| compound | space group | system | functional | remark | result |
|---|---|---|---|---|---|
| Ba2Sr3In5Sn | P-6m2 | - | DFT (r2SCAN) | - | electronic density of states near the Fermi level (within about 0.4 eV) 0.365 states/eV per atom |
| CuIn | P63/mmc | neutral B_i, simulation box of 24 atoms | DFT (r2SCAN) | doubtful | electronic density of states near the Fermi level (within about 0.4 eV) 0.321 states/eV per atom |
| Ti5Al2C2N | R-3m | Nb_Ti (next to 3 C), 1/20 substitution | DFT (PBEsol) | - | electronic density of states near the Fermi level (within about 0.4 eV) 0.380 states/eV per atom |
| FeAg3F7 | Cmmm | Br substituting for F (2-fold site), 3.57% Br | DFT (PBEsol) | not the ground state | electronic density of states near the Fermi level (within about 0.4 eV) 0.561 states/eV per atom; spin polarisation in the vicinity of the Fermi level 16.25 %; M_tot per cell 16.08 Bohr magnetons; max. atomic spin moment m_s 3.914 Bohr magnetons |
| Sc2Hf2Co3 | R-3m | Zr_Sc, 1/8 substitution | hybrid DFT (HSE06) | - | electronic density of states near the Fermi level (within about 0.4 eV) 0.270 states/eV per atom |
| MoNi2 | P6/mmm | - | hybrid DFT (HSE06) | - | electronic density of states near the Fermi level (within about 0.4 eV) 0.628 states/eV per atom |
| Ru2Cu7Al3 | P3m1 | Zn substituting for Cu (next to 4 Al and 10 Cu), 3.57% Zn | BEEF-vdW | - | electronic density of states near the Fermi level (within about 0.4 eV) 0.524 states/eV per atom |
| BaNbP2O8 | P-3m1 | Si_P, 16.7% Si-doped | hybrid DFT (HSE06) | - | electronic density of states near the Fermi level (within about 0.4 eV) 0.215 states/eV per atom |